{"compound": "amorphous Ga-Zn oxide (Ga:Zn = 1:2)", "system": "O atom (bonded to 1 Ga and 2 Zn; 3.36 Å from the defect) at interstitial H (charge -1; as a hydroxyl; nearest metals Zn at 2.4 Å, Zn at 2.4 Å, Zn at 2.4 Å, Zn at 2.7 Å and Ga at 2.9 Å)", "method": "DFT-r2SCAN", "remark": "not checked against measurements; a learned potential made the glass; it may ionize in a larger cell; metals trap two of the electrons, and in HSE06 such forms are almost never as stable as charge +1; includes a lasting rearrangement of the glass; without the cell's charged background, about 0.2 eV higher per unit of positive charge; with the core hole its sign may differ", "initial-state O 1s binding-energy shift (relative to its element's mean in the defect-free film) [eV]": -0.22, "initial-state O 1s binding-energy shift (relative to the same atom without the defect) [eV]": 0.10}
{"compound": "Ga-Zn-O in the amorphous phase (Ga:Zn at. ratio 1:5)", "system": "O atom (of a hydroxyl; neighbours Ga at 1.93 Å (which has 4 O), Zn at 2.07 Å (4 O), Zn at 2.31 Å (5 O); H at 0.969 Å; 0.97 Å from the defect) at interstitial H (charge +1; as a hydroxyl; nearest metals Ga at 2.5 Å, Zn at 2.6 Å, Zn at 2.9 Å, Zn at 2.9 Å and Zn at 3.0 Å)", "method": "DFT-r2SCAN", "remark": "not checked against measurements; a learned potential made the glass; without the cell's charged background, about 0.2 eV higher per unit of positive charge; with the core hole its sign may differ", "initial-state O 1s binding-energy shift (relative to its element's mean in the defect-free film) [eV]": 1.42, "initial-state O 1s binding-energy shift (relative to the same atom without the defect) [eV]": 1.87}
{"compound": "amorphous InGaZnO_x (In/Ga/Zn molar ratio 10/1/1)", "system": "O atom (bonded to 1 In and 3 Zn; 3.56 Å from the defect) at interstitial H (charge -1; as a hydroxyl; nearest metals Ga at 2.4 Å, In at 2.6 Å, In at 2.7 Å, In at 2.7 Å and In at 3.2 Å)", "method": "DFT-r2SCAN", "remark": "not checked against measurements; a learned potential made the glass; metals trap two of the electrons, and in HSE06 such forms are almost never as stable as charge +1; includes a lasting rearrangement of the glass; without the cell's charged background, about 0.2 eV higher per unit of positive charge; with the core hole its sign may differ", "initial-state O 1s binding-energy shift (relative to its element's mean in the defect-free film) [eV]": 0.28, "initial-state O 1s binding-energy shift (relative to the same atom without the defect) [eV]": 0.39}
{"compound": "amorphous In-Ga-Zn oxide (In:Ga:Zn = 5:1:6)", "system": "O atom (bonded to 2 In and 2 Zn; 3.06 Å from the defect) at interstitial H (charge -1; as a hydroxyl; nearest metals Zn at 2.3 Å, Zn at 2.6 Å, In at 2.7 Å, In at 2.9 Å and In at 2.9 Å)", "method": "DFT-r2SCAN", "remark": "not checked against measurements; a learned potential made the glass; it may ionize in a larger cell; metals trap two of the electrons, and in HSE06 such forms are almost never as stable as charge +1; includes a lasting rearrangement of the glass; without the cell's charged background, about 0.2 eV higher per unit of positive charge; with the core hole its sign may differ", "initial-state O 1s binding-energy shift (relative to its element's mean in the defect-free film) [eV]": -0.20, "initial-state O 1s binding-energy shift (relative to the same atom without the defect) [eV]": -0.05}
{"compound": "In-Zn-O in the amorphous phase (In:Zn at. ratio 5:1)", "system": "O atom (bonded to 4 In; 3.87 Å from the defect) at interstitial H (charge -1; as H on metal; nearest metals Zn at 1.7 Å, In at 1.9 Å, In at 2.3 Å, In at 3.1 Å and In at 3.4 Å)", "method": "DFT-r2SCAN", "remark": "not checked against measurements; a learned potential made the glass; usually not the lowest form at this charge; without the cell's charged background, about 0.2 eV higher per unit of positive charge; with the core hole its sign may differ", "initial-state O 1s binding-energy shift (relative to its element's mean in the defect-free film) [eV]": 0.01, "initial-state O 1s binding-energy shift (relative to the same atom without the defect) [eV]": 0.04}
{"compound": "In-Ga-O in the amorphous phase (In:Ga at. ratio 1:2)", "system": "O atom (bonded to 2 In and 1 Ga; 3.02 Å from the defect) at an O vacancy (charge +2; the missing O was bonded to 2 In and 1 Ga; nearest metals In at 2.1 Å, Ga at 2.2 Å, In at 2.5 Å, In at 2.9 Å and In at 3.1 Å)", "method": "DFT-r2SCAN", "remark": "not checked against measurements; a learned potential made the glass; includes a lasting rearrangement of the glass; without the cell's charged background, about 0.2 eV higher per unit of positive charge; with the core hole its sign may differ", "initial-state O 1s binding-energy shift (relative to its element's mean in the defect-free film) [eV]": 0.12, "initial-state O 1s binding-energy shift (relative to the same atom without the defect) [eV]": 0.33}
{"compound": "amorphous InGaZnO_x (In/Ga/Zn molar ratio 1/3/6)", "system": "O atom (bonded to 1 In, 2 Ga and 1 Zn; 3.71 Å from the defect) at two interstitial H from a split H2 (charge 0; as one H on metal and a hydroxyl; the metals nearest to either H are Zn at 1.7 Å, Zn at 1.8 Å, Ga at 2.3 Å, Zn at 2.5 Å and In at 2.7 Å)", "method": "DFT-r2SCAN", "remark": "not checked against measurements; a learned potential made the glass; with the core hole its sign may differ", "initial-state O 1s binding-energy shift (relative to its element's mean in the defect-free film) [eV]": 0.57, "initial-state O 1s binding-energy shift (relative to the same atom without the defect) [eV]": 0.13}
{"compound": "amorphous In-Ga-Zn oxide (In:Ga:Zn = 1:3:2)", "system": "O atom (bonded to 1 In, 1 Ga and 1 Zn; to 1 In, 1 Ga and 2 Zn without the defect; 3.02 Å from the defect) at an O vacancy with one H 2.5 Å away (charge -1; as H on metal; the missing O was bonded to 2 In, 1 Ga and 1 Zn; the metals nearest to the vacant site are In at 1.8 Å, In at 1.9 Å, Ga at 2.3 Å, Zn at 2.5 Å and Zn at 3.7 Å)", "method": "DFT-r2SCAN", "remark": "not checked against measurements; a learned potential made the glass; metals trap two of the electrons, and in HSE06 such forms are almost never as stable as charge +1; without the cell's charged background, about 0.2 eV higher per unit of positive charge; with the core hole its sign may differ", "initial-state O 1s binding-energy shift (relative to its element's mean in the defect-free film) [eV]": -0.23, "initial-state O 1s binding-energy shift (relative to the same atom without the defect) [eV]": -0.49}
{"compound": "amorphous Ga-Zn oxide (Ga:Zn = 2:1)", "system": "O atom (bonded to 3 Ga; 3.62 Å from the defect) at an O vacancy with one H 3.4 Å away (charge +1; as H on metal; the missing O was bonded to 2 Ga and 1 Zn; the metals nearest to the vacant site are Ga at 1.7 Å, Ga at 2.0 Å, Zn at 2.1 Å, Ga at 3.3 Å and Zn at 3.4 Å)", "method": "DFT-r2SCAN", "remark": "not checked against measurements; a learned potential made the glass; without the cell's charged background, about 0.2 eV higher per unit of positive charge; with the core hole its sign may differ", "initial-state O 1s binding-energy shift (relative to its element's mean in the defect-free film) [eV]": 0.09, "initial-state O 1s binding-energy shift (relative to the same atom without the defect) [eV]": 0.21}
{"compound": "In-Zn-O in the amorphous phase (In:Zn at. ratio 1:5)", "system": "O atom (bonded to 4 Zn; 2.98 Å from the defect) (the higher in shift of 2 such) at interstitial H (charge -1; as a hydroxyl; nearest metals Zn at 2.3 Å, Zn at 2.5 Å, Zn at 2.5 Å, Zn at 2.5 Å and In at 2.8 Å)", "method": "DFT-r2SCAN", "remark": "not checked against measurements; a learned potential made the glass; it may ionize in a larger cell; metals trap two of the electrons, and in HSE06 such forms are almost never as stable as charge +1; includes a lasting rearrangement of the glass; without the cell's charged background, about 0.2 eV higher per unit of positive charge; with the core hole its sign may differ", "initial-state O 1s binding-energy shift (relative to its element's mean in the defect-free film) [eV]": 0.12, "initial-state O 1s binding-energy shift (relative to the same atom without the defect) [eV]": 0.03}
{"compound": "In-Ga-O in the amorphous phase (In:Ga at. ratio 1:5)", "system": "O atom (bonded to 3 Ga; 3.46 Å from the defect) at interstitial H (charge -1; as a hydroxyl; nearest metals Ga at 2.2 Å, Ga at 2.3 Å, Ga at 2.3 Å, Ga at 2.6 Å and Ga at 2.7 Å)", "method": "DFT-r2SCAN", "remark": "not checked against measurements; a learned potential made the glass; metals trap two of the electrons, and in HSE06 such forms are almost never as stable as charge +1; includes a lasting rearrangement of the glass; without the cell's charged background, about 0.2 eV higher per unit of positive charge; with the core hole its sign may differ", "initial-state O 1s binding-energy shift (relative to its element's mean in the defect-free film) [eV]": -0.46, "initial-state O 1s binding-energy shift (relative to the same atom without the defect) [eV]": -0.28}
{"compound": "Ga-Zn-O in the amorphous phase (Ga:Zn at. ratio 5:1)", "system": "O atom (bonded to 2 Ga and 1 Zn; 2.72 Å from the defect) at interstitial H (charge -1; as H on metal; nearest metals Ga at 1.5 Å, Zn at 2.1 Å, Ga at 2.5 Å, Ga at 2.8 Å and Ga at 2.9 Å)", "method": "DFT-r2SCAN", "remark": "not checked against measurements; a learned potential made the glass; usually not the lowest form at this charge; without the cell's charged background, about 0.2 eV higher per unit of positive charge; with the core hole its sign may differ", "initial-state O 1s binding-energy shift (relative to its element's mean in the defect-free film) [eV]": 0.23, "initial-state O 1s binding-energy shift (relative to the same atom without the defect) [eV]": 0.27}
{"compound": "amorphous In-Ga-Zn oxide (In:Ga:Zn = 1:1:2)", "system": "O atom (bonded to 2 In and 2 Zn; 3.03 Å from the defect) at an O vacancy (charge 0; the missing O was bonded to 2 In and 2 Zn; nearest metals Zn at 1.6 Å, In at 1.9 Å, In at 2.4 Å, Zn at 2.6 Å and Ga at 3.3 Å)", "method": "DFT-r2SCAN", "remark": "not checked against measurements; a learned potential made the glass; with the core hole its sign may differ", "initial-state O 1s binding-energy shift (relative to its element's mean in the defect-free film) [eV]": 0.11, "initial-state O 1s binding-energy shift (relative to the same atom without the defect) [eV]": 0.07}
{"compound": "amorphous InGaZnO_x (In/Ga/Zn molar ratio 2/1/3)", "system": "O atom (bonded to 2 In, 1 Ga and 1 Zn; 3.23 Å from the defect) at an O vacancy (charge 0; the missing O was bonded to 3 In and 1 Zn; nearest metals Zn at 1.9 Å, In at 1.9 Å, In at 2.1 Å, In at 2.3 Å and Ga at 3.3 Å)", "method": "DFT-r2SCAN", "remark": "not checked against measurements; a learned potential made the glass; with the core hole its sign may differ", "initial-state O 1s binding-energy shift (relative to its element's mean in the defect-free film) [eV]": 0.45, "initial-state O 1s binding-energy shift (relative to the same atom without the defect) [eV]": 0.12}
{"compound": "amorphous InGaZnO_x (In/Ga/Zn molar ratio 3/1/1)", "system": "O atom (bonded to 2 In, 1 Ga and 1 Zn; 2.64 Å from the defect) at an O vacancy with one H 2.9 Å away (charge -1; as H on metal; the missing O was bonded to 2 In, 1 Ga and 1 Zn; the metals nearest to the vacant site are In at 1.4 Å, Ga at 1.7 Å, In at 2.5 Å, Zn at 2.5 Å and In at 3.6 Å)", "method": "DFT-r2SCAN", "remark": "not checked against measurements; a learned potential made the glass; metals trap two of the electrons, and in HSE06 such forms are almost never as stable as charge +1; without the cell's charged background, about 0.2 eV higher per unit of positive charge; with the core hole its sign may differ", "initial-state O 1s binding-energy shift (relative to its element's mean in the defect-free film) [eV]": 0.18, "initial-state O 1s binding-energy shift (relative to the same atom without the defect) [eV]": 0.41}
{"compound": "In-Zn-O in the amorphous phase (In:Zn at. ratio 1:2)", "system": "O atom (neighbours Zn at 1.91 Å (which has 3 O), Zn at 2.00 Å (5 O), Zn at 2.04 Å (4 O), Zn at 2.20 Å (5 O); 2.49 Å from the defect) at an O vacancy holding one H (charge +1; as H on metal; the missing O was bonded to 4 Zn; nearest metals Zn at 1.8 Å, Zn at 1.8 Å, Zn at 2.0 Å, Zn at 2.4 Å and Zn at 3.1 Å)", "method": "DFT-r2SCAN", "remark": "not checked against measurements; a learned potential made the glass; without the cell's charged background, about 0.2 eV higher per unit of positive charge; with the core hole its sign may differ", "initial-state O 1s binding-energy shift (relative to its element's mean in the defect-free film) [eV]": 0.36, "initial-state O 1s binding-energy shift (relative to the same atom without the defect) [eV]": 0.38}
{"compound": "amorphous form of Ga₂O₃", "system": "O atom (bonded to 3 Ga; 2.89 Å from the defect) at interstitial H (charge -1; as a hydroxyl; nearest metals Ga at 2.4 Å, Ga at 2.4 Å, Ga at 2.9 Å, Ga at 3.3 Å and Ga at 3.4 Å)", "method": "DFT-r2SCAN", "remark": "not checked against measurements; a learned potential made the glass; metals trap two of the electrons; includes a lasting rearrangement of the glass; without the cell's charged background, about 0.2 eV higher per unit of positive charge; with the core hole its sign may differ", "initial-state O 1s binding-energy shift (relative to its element's mean in the defect-free film) [eV]": -0.04, "initial-state O 1s binding-energy shift (relative to the same atom without the defect) [eV]": 0.02}
{"compound": "amorphous InGaZnO_x (In/Ga/Zn molar ratio 1/4/1)", "system": "O atom (bonded to 1 In, 2 Ga and 1 Zn; 3.51 Å from the defect) at interstitial H (charge +1; as a hydroxyl; nearest metals Ga at 2.2 Å, Zn at 2.4 Å, Ga at 2.7 Å, In at 2.8 Å and In at 2.9 Å)", "method": "DFT-r2SCAN", "remark": "not checked against measurements; a learned potential made the glass; without the cell's charged background, about 0.2 eV higher per unit of positive charge; with the core hole its sign may differ", "initial-state O 1s binding-energy shift (relative to its element's mean in the defect-free film) [eV]": 0.10, "initial-state O 1s binding-energy shift (relative to the same atom without the defect) [eV]": 0.14}
{"compound": "Ga-Zn-O in the amorphous phase (Ga:Zn at. ratio 1:1)", "system": "O atom (bonded to 2 Ga and 2 Zn; 3.73 Å from the defect) at interstitial H (charge +1; as a hydroxyl; nearest metals Ga at 2.4 Å, Zn at 2.6 Å, Zn at 2.6 Å, Ga at 2.6 Å and Zn at 2.7 Å)", "method": "DFT-r2SCAN", "remark": "not checked against measurements; a learned potential made the glass; without the cell's charged background, about 0.2 eV higher per unit of positive charge; with the core hole its sign may differ", "initial-state O 1s binding-energy shift (relative to its element's mean in the defect-free film) [eV]": 0.65, "initial-state O 1s binding-energy shift (relative to the same atom without the defect) [eV]": 0.10}
{"compound": "In-Ga-O in the amorphous phase (In:Ga at. ratio 2:1)", "system": "O atom (bonded to 3 In and 1 Ga; 3.83 Å from the defect) at an O vacancy holding one H (charge -1; as H on metal; the missing O was bonded to 1 In and 2 Ga; nearest metals In at 1.7 Å, Ga at 1.9 Å, Ga at 2.4 Å, In at 3.2 Å and Ga at 3.4 Å)", "method": "DFT-r2SCAN", "remark": "not checked against measurements; a learned potential made the glass; it may ionize in a larger cell; metals trap two of the electrons, and in HSE06 such forms are almost never as stable as charge +1; without the cell's charged background, about 0.2 eV higher per unit of positive charge; with the core hole its sign may differ", "initial-state O 1s binding-energy shift (relative to its element's mean in the defect-free film) [eV]": 0.29, "initial-state O 1s binding-energy shift (relative to the same atom without the defect) [eV]": 0.18}
{"compound": "amorphous InGaZnO_x (In/Ga/Zn molar ratio 3/2/1)", "system": "O atom (bonded to 1 In and 1 Ga; to 1 In and 2 Ga without the defect; 1.40 Å from the defect) at an O vacancy with two H 2.1 and 4.1 Å away (charge +2; as one H on metal and a hydroxyl; the missing O was bonded to 1 In and 2 Ga; the metals nearest to the vacant site are Ga at 2.4 Å, In at 2.5 Å, Ga at 2.6 Å, In at 3.2 Å and In at 3.3 Å)", "method": "DFT-r2SCAN", "remark": "not checked against measurements; a learned potential made the glass; without the cell's charged background, about 0.2 eV higher per unit of positive charge; with the core hole its sign may differ", "initial-state O 1s binding-energy shift (relative to its element's mean in the defect-free film) [eV]": 0.05, "initial-state O 1s binding-energy shift (relative to the same atom without the defect) [eV]": -0.34}
{"compound": "amorphous InGaZnO_x (In/Ga/Zn molar ratio 2/3/1)", "system": "O atom (neighbours Ga at 2.02 Å (which has 5 O), In at 2.11 Å (4 O), In at 2.14 Å (5 O); 2.54 Å from the defect) at an O vacancy (charge 0; the missing O was bonded to 2 In and 2 Ga; nearest metals Ga at 1.6 Å, In at 2.0 Å, In at 2.2 Å, Ga at 2.2 Å and Zn at 3.5 Å)", "method": "DFT-r2SCAN", "remark": "not checked against measurements; a learned potential made the glass; with the core hole its sign may differ", "initial-state O 1s binding-energy shift (relative to its element's mean in the defect-free film) [eV]": 0.15, "initial-state O 1s binding-energy shift (relative to the same atom without the defect) [eV]": 0.34}
{"compound": "amorphous In-Ga oxide (In:Ga = 1:1)", "system": "O atom (bonded to 3 In; 3.11 Å from the defect) at an O vacancy holding one H (charge +1; as H on metal; the missing O was bonded to 2 In and 2 Ga; nearest metals Ga at 2.1 Å, In at 2.2 Å, Ga at 2.4 Å, In at 2.9 Å and In at 3.4 Å)", "method": "DFT-r2SCAN", "remark": "not checked against measurements; a learned potential made the glass; the structure isn't a minimum in HSE06; without the cell's charged background, about 0.2 eV higher per unit of positive charge; with the core hole its sign may differ", "initial-state O 1s binding-energy shift (relative to its element's mean in the defect-free film) [eV]": -0.31, "initial-state O 1s binding-energy shift (relative to the same atom without the defect) [eV]": -0.12}
{"compound": "In-Zn-O in the amorphous phase (In:Zn at. ratio 1:3)", "system": "O atom (bonded to 3 Zn; to 4 Zn without the defect; 3.81 Å from the defect) at an O vacancy holding one H (charge +1; as H on metal; the missing O was bonded to 1 In and 3 Zn; nearest metals Zn at 2.0 Å, Zn at 2.1 Å, In at 2.4 Å, Zn at 2.8 Å and Zn at 3.4 Å)", "method": "DFT-r2SCAN", "remark": "not checked against measurements; a learned potential made the glass; without the cell's charged background, about 0.2 eV higher per unit of positive charge; with the core hole its sign may differ", "initial-state O 1s binding-energy shift (relative to its element's mean in the defect-free film) [eV]": -0.05, "initial-state O 1s binding-energy shift (relative to the same atom without the defect) [eV]": -0.33}